First-principles data

Compound  Symmetry  Case  Theory  Remark  Result
Ti2FeIn  P4/mmm  (110) surface, 8.2 Å film  r²SCAN  -  density of states within about 0.2 eV of the Fermi energy 0.888 states/eV per atom
Hf₂Sn  I4/mcm, No. 140  -  HLE17  doubtful  density of states within about 0.2 eV of the Fermi energy 0.423 states/eV per atom
Mg4ZnSn3  P4/mmm  -  r2SCAN+D3(BJ)-ATM  -  density of states within about 0.2 eV of the Fermi energy 0.383 states/eV per atom
(110) TaMnCo₂ surface  Fm-3m, No. 225  4.2-Å-thick slab  vdW-DF-C09  -  density of states within about 0.2 eV of the Fermi energy 0.863 states/eV per atom; spin polarization around the Fermi energy -13.51 %; largest atomic spin magnetic moment 3.560 μ_B
La2PtAs  Cmcm  (001) surface, 8.7 Å film  r²SCAN  -  density of states within about 0.2 eV of the Fermi energy 0.509 states/eV per atom
(001) SrPdP surface  P2₁3, No. 198  6.4-Å-thick slab  HSE06  -  density of states within about 0.2 eV of the Fermi energy 0.338 states/eV per atom
CaMgAuIn  C2/m  (110) surface, 8.2 Å film  rMS-RPBEl  -  density of states within about 0.2 eV of the Fermi energy 0.662 states/eV per atom
ZnMoN2  P63mc  (11-20) surface, 5.8 Å film  PBEsol  -  density of states within about 0.2 eV of the Fermi energy 0.437 states/eV per atom
MoRu6  C2/m  (100) surface, 8.4 Å film  r2SCAN+SOC  -  density of states within about 0.2 eV of the Fermi energy 1.056 states/eV per atom
Zr₂Nb  P4/nmm, No. 129  -  r²SCAN  -  density of states within about 0.2 eV of the Fermi energy 1.380 states/eV per atom
(010) PtPd₅ surface  C2/m, No. 12  12.4-Å-thick slab  r²SCAN  -  density of states within about 0.2 eV of the Fermi energy 2.065 states/eV per atom
HfSbTe₄  C2/m, No. 12  -  HSE06+D3(BJ)  -  density of states within about 0.2 eV of the Fermi energy 0.343 states/eV per atom
MgYPt₄Al₂  -  thin (11-20)-oriented layer, thickness t ≈ 9 Å (ordered-cell indices), Li substitution at the outermost Mg sites  r²SCAN  -  density of states within about 0.2 eV of the Fermi energy 0.439 states/eV per atom
ZrNbSe₄  P2/m, No. 10  nanosheet, 1 layer thick  rev-vdW-DF2  -  density of states within about 0.2 eV of the Fermi energy 0.452 states/eV per atom
Ru₃Co₂Ni₂  Cm, No. 8  -  HISS  -  density of states within about 0.2 eV of the Fermi energy 0.414 states/eV per atom; spin polarization around the Fermi energy -13.33 %; largest atomic spin magnetic moment 2.152 μ_B
(100) BaAg₃Sb₂ surface  C2/m, No. 12  7.9-Å-thick slab  HISS  -  density of states within about 0.2 eV of the Fermi energy 0.141 states/eV per atom
(110) TiW₄ surface  I4/m, No. 87  5.0-Å-thick slab  PBEsol  -  density of states within about 0.2 eV of the Fermi energy 0.929 states/eV per atom
(11-20) MgScIr₂Ga₂ surface  P-3m1, No. 164  4.3-Å-thick slab  HSE06  doubtful  density of states within about 0.2 eV of the Fermi energy 0.301 states/eV per atom
TaNi₃  -  thin (0001)-oriented layer, thickness ≈ 13 Å, Cu substituted for the outermost Ni  LDA  -  density of states within about 0.2 eV of the Fermi energy 1.026 states/eV per atom
(001) RhPt₈Pd₂ surface  C2/m, No. 12  11.9-Å-thick slab  r2SCAN+D3(BJ)-ATM  -  density of states within about 0.2 eV of the Fermi energy 1.722 states/eV per atom
La3Pt4Ge2  C2/m  (001) surface, 16.5 Å film  BLYP  -  density of states within about 0.2 eV of the Fermi energy 0.582 states/eV per atom
(010) Ba₂AuSe surface  Pmmn, No. 59  13.1-Å-thick slab  PBEsol  -  density of states within about 0.2 eV of the Fermi energy 0.672 states/eV per atom
(100) YPt₅Al₂ surface  I4/mmm, No. 139  8.1-Å-thick slab  HSE06  -  density of states within about 0.2 eV of the Fermi energy 0.341 states/eV per atom
(11-20) CrRu₃ surface  P-6m2, No. 187  4.0-Å-thick slab  r²SCAN  doubtful  density of states within about 0.2 eV of the Fermi energy 1.218 states/eV per atom